Calculated properties

DFT-PBE gives 2H-GaAs a computed ε(lowest unoccupied) − ε(highest occupied) of 0.151 eV.
PBE+D3(BJ) gives Si substituting for Ga (site 2 of 2) in In2Ga2Se3Te (P3m1) (1 in 8) a computed ε(lowest unoccupied) − ε(highest occupied) of 0.000 eV.
DFT (LDA) predicts that Y₂GeI₂ (R-3m) has a computed ε(lowest unoccupied) − ε(highest occupied) of 0.043 eV.
DFT-PBEsol predicts that N substituting for O (next to 2 Al and 2 In) in InAlO3 (R32) (1 in 24) has a computed ε(lowest unoccupied) − ε(highest occupied) of 0.530 eV.
rSCAN gives a neutral lattice vacancy in Si (Ia-3) (supercell size: 32 atoms) a computed ε(lowest unoccupied) − ε(highest occupied) of 0.000 eV.
DFT (LDA) gives an oxygen-for-nitrogen substitution (site 3 of 4) in Sc₅AlN₆ (P2/m) (site fraction 1/12) a computed ε(lowest unoccupied) − ε(highest occupied) of 0.000 eV.
DFT-PBEsol gives a neutral vacancy on the cesium sublattice in vacancy-ordered double perovskite Cs₂PdI₆ (supercell size: 36 atoms) (remark: doubtful: the moment doesn't fit the electron count, so bands are partly filled on this k-mesh) a computed ε(lowest unoccupied) − ε(highest occupied) of 0.000 eV.
DFT-PBE predicts that a neutral vacancy on the gallium sublattice (next to 4 P) in Ga₆P₃As₂Sb (P3m1) (supercell size: 36 atoms) (remark: doubtful: the moment doesn't fit the electron count, so bands are partly filled on this k-mesh) has a computed ε(lowest unoccupied) − ε(highest occupied) of 0.000 eV.